Simulation summary

At the PBEsol on r²SCAN geometries level, one impact of a neutral 50 eV Ne atom on adsorbate-free monoclinic HfO2(-111) (normal incidence, impact line 0.80 Å from an O atom 1.2 Å below the top and 1.59 Å from a Hf atom 1.2 Å below the top, slab at 0 K, at peak force on the projectile) (remark: not checked against measurements; one trajectory, not a mean) shows a potential energy (relative to the slab at rest and the projectile far away) of 16.92 eV.
At the r²SCAN+rVV10 on r²SCAN geometries level, one impact of a neutral 50 eV Ar atom on pristine TiN(100) (incident at 55° from the normal, on a line that passes 1.89 Å from N at the top and 1.72 Å from Ti 0.2 Å below the top, slab at 0 K, at the moment of the greatest force on the projectile) (remark: not checked against measurements; one trajectory, not a mean) shows a potential energy (relative to the slab at rest and the projectile far away) of 15.22 eV.
According to PBEsol on r²SCAN geometries, one impact of a neutral 25 eV Ar atom on Si(111) carrying a monolayer of CH3, one on every top Si (incident along the normal, on a line that passes 1.03 Å from H 2.3 Å above the top and 1.30 Å from H 2.3 Å above the top, slab at 0 K, at the moment of the greatest force on the projectile) (remark: not checked against measurements; one trajectory, not a mean) has a potential energy (relative to the slab at rest and the projectile far away) of 14.76 eV.
At the r²SCAN+rVV10 on r²SCAN geometries level, one impact of a neutral 50 eV Ar atom on rearranged amorphous Si3N4 with F and NH (incident at 75° from the normal, on a line that passes 0.80 Å from H 0.7 Å above the top and 1.53 Å from N at the top, slab at 0 K, at the moment of the greatest force on the projectile) (remark: not checked against measurements; one trajectory, not a mean; a learned potential made the glass) shows a potential energy (relative to the slab at rest and the projectile far away) of 12.88 eV.